Formula  Space group  System  Functional  Result  experiment
MnPdSb6  No. 12  -  r2SCAN+rVV10  formation energy per atom -0.16 eV/atom  -
La2Fe2GeSi  No. 99  -  r²SCAN  formation energy per atom -0.48 eV/atom  -
CuSO4  No. 2  -  r2SCAN+U  energy above the convex hull 25 meV per atom; theoretical density 3.56 g/cm³  CuSO4 (chalcocyanite, Pnma): density = 3.89 g/cm³ (calculated from the cell, X-ray cell)
OsCl4  No. 65  -  r2SCAN+rVV10  calculated minimum direct band gap 1.00 eV; calculated band gap including spin-orbit coupling 0.90 eV  -
Ba2NiSb2  No. 12  -  r2SCAN+rVV10  imaginary dielectric function ε_2 (interband only) at 3 eV 7.5; imaginary dielectric function ε_2 (interband only) at 5 eV 6.9  -
Pd8Zn2Si  Immm  -  r²SCAN  Drude plasma energy ħΩ_p 4.41 eV; Fermi velocity v_F (rms) 6.21 ×10⁵ m/s; ρ_0 × λ 16.6 ×10⁻¹⁶ Ω m²; lowest plasma frequency ω_p 3.95 eV; ħω_p (max) 4.76 eV; electrical resistivity times electron mean free path (ρ·λ) for transport along the best axis 14.9 ×10⁻¹⁶ Ω m²  -
Hf2Cu3  No. 139  -  r²SCAN  principal component of the electric field gradient at the hafnium site 4.47 ×10²¹ V/m²; η_Q(Hf) 0.00; magnitude of the Hf quadrupole coupling constant 364 MHz; highest pure quadrupole resonance frequency of hafnium 78.1 MHz  -
Ca3MgPt3  No. 63  -  r²SCAN  imaginary dielectric function ε_2 (interband only) at 0.5 eV 48; imaginary dielectric function ε_2 (interband only) at 0.75 eV 34; imaginary dielectric function ε_2 (interband only) at 1 eV 32; imaginary dielectric function ε_2 (interband only) at 1.25 eV 23; imaginary dielectric function ε_2 (interband only) at 1.5 eV 14; imaginary dielectric function ε_2 (interband only) at 2 eV 11  -
Cu2ZnO4  No. 88  -  r²SCAN  volume 10.2 A^3/atom  -
Pt2Cu5Ga  No. 55  -  r²SCAN  ε′(633 nm) -11; imaginary dielectric function ε_2(633 nm) 16  -
ScAuIn  No. 194  -  r²SCAN  average partial charge on scandium by Bader partitioning 1.58 e; average partial charge on gold by Bader partitioning -1.51 e; average partial charge on indium by Bader partitioning -0.07 e  -
C17H14N4OS  No. 2  -  HSE06  calculated minimum direct band gap 3.54 eV; calculated band gap including spin-orbit coupling 3.46 eV  -
Tl2PbPuCl8  No. 10  -  r2SCAN+rVV10 shifted to the HSE06 gap  calculated onset energy in excess of the band gap E_g 0.07 eV; E_onset (direct absorption, α = 10/μm) 5.04 eV; α_direct at λ = 589 nm 1.2 per μm; ideal solar conversion efficiency of a 0.5 micron thick PV cell without phonon-assisted absorption 25.5 %  -
Cu3Ag  No. 194  -  r²SCAN  bare Drude plasma energy 8.51 eV; smallest eigenvalue of the unscreened plasma frequency tensor 8.22 eV; localised surface plasmon Q factor (−ε_1/ε_2) for 633 nm light 0.97; solar absorptance of an opaque sample 21 %; T_vis of a 10 nm film 34 %; hyperbolic spectral bandwidth Δ(ħω) 0.00 eV  -
K3Ce2HgS6  C2/m  -  r2SCAN+rVV10  density of states at the Fermi level with spin-orbit coupling 0.90 per eV per atom  -
GdYO2Te  No. 107  Mössbauer hyperfine parameters of 155Gd  r²SCAN  gadolinium isomer shift δ_IS (rel. to source in SmPd3 matrix) 0.51 mm/s; e²qQ for Gd 5.98 mm/s; principal component of the electric field gradient at the gadolinium site 13.6 ×10²¹ V/m²; η_Q(Gd) 0.00  -
NiCm6Si2S14  P3  -  r²SCAN  absolute local spin moment on Ni including SOC 1.40 μ_B; abs(m_s) on Cm (SOC) 6.52 μ_B  -
SrCu3  No. 59  -  r²SCAN  ratio of absorption cross-section to particle volume for a small sphere suspended in water at wavelengths of 400 to 700 nm 30 μm²/μm³; ratio of absorption cross-section to particle volume for a small sphere suspended in water at wavelengths of 700 to 1350 nm 3.7 μm²/μm³  -
SrAg2MnBr8  No. 10  -  r2SCAN+U+rVV10  calculated energy gap E_g in the insulating spin channel 3.51 eV  -
TiCrMn  No. 74  -  r²SCAN  imaginary dielectric function ε_2 (interband only) at 0.5 eV 41; imaginary dielectric function ε_2 (interband only) at 0.75 eV 40; imaginary dielectric function ε_2 (interband only) at 1 eV 45; imaginary dielectric function ε_2 (interband only) at 1.25 eV 44; imaginary dielectric function ε_2 (interband only) at 1.5 eV 41; imaginary dielectric function ε_2 (interband only) at 2 eV 37  -
AgTaF6  No. 148  -  r²SCAN  formation energy per atom -2.96 eV/atom  -
double perovskite Eu2NiMnO6  -  -  r2SCAN+U  electron effective mass along a direction 14° from [100] 6.3 m_e; m_e* at 14° from the ab-plane normal 6.5 m_e; electron effective mass along the b axis 10 m_e  -
Na2HTeSO5F3  P21/c  -  r²SCAN  m_e* (DOS) 4.0 m_e; CB effective density of states at 300 K 2e+20 per cm³; energy difference between the first and second conduction bands 0.05 eV; hole effective mass m_h* 17 m_e; hole density-of-states effective mass 12 m_e; hole effective density of states (Nv) at 300 K 1.1e+21 per cm³  -
Co5As2  No. 185  -  r²SCAN  average partial charge on cobalt by Bader partitioning 0.14 e; average partial charge on arsenic by Bader partitioning -0.35 e  -